DFT results

With DFT-PBEsol, we obtain for vanadium substituting for Ti in InTi2 (I4/mmm) (1 of 18 replaced) a ΔE_sub of 0.54 eV. With HSE06+D3(BJ), we obtain for S substituting for Se (site 7 of 8) in HfZrSn2Se8 (P3m1) (1 in 32) (remark: doubtful: it includes the strain energy of another functional's geometry) a ΔE_sub of -0.44 eV. With DFT-PBEsol, we obtain for Cl substituting for F (Cl_F) in BaBiFMg (P4/nmm) (1 of 8 replaced) a ΔE_sub of 2.41 eV. With DFT (LDA), we obtain for Tl substituting for In (Tl_In) in HInO2 (P213) (1 of 8 replaced) (remark: doubtful: it includes the strain energy of another functional's geometry) a ΔE_sub of 2.46 eV. With hybrid DFT (HSE06), we obtain for Ga substituting for Sb (Ga_Sb) (6-fold site) in kagome KSb5V3 (1 of 15 replaced) a ΔE_sub of -0.25 eV. Calculations on As substituting for S (As_S) in AgBrHgS (Pmma) (1 of 8 replaced) with DFT (LDA) (remark: doubtful: it includes the strain energy of another functional's geometry) yield a ΔE_sub of 1.33 eV. With DFT (r2SCAN), we obtain for Rb substituting for K (6-fold site) in K3ReH6 (Fm-3m) (1 in 12) (remark: doubtful: the cells may differ in a second way, such as a distortion that only some of them made, so their differences needn't come from the stated change) a ΔE_sub of 0.17 eV. Calculations on Zn substituting for Al (Zn_Al) (next to 12 Ag) in Ag7Al3 (P-1) (1 of 9 replaced) with PET-OMAD-S (machine-learned potential) yield a ΔE_sub of 0.13 eV.